Calculated properties

r²SCAN run on Ni5AlSb in P4/mmm finished: Sb 5p electron count per atom (filled states) = 3.6, DOS-weighted average of E − EF over occupied Sb 5p states = -4.23 eV
r²SCAN run on Ca2Si3 in Cmcm finished: (ρλ)_max (worst transport axis) = 65.7 ×10⁻¹⁶ Ω m²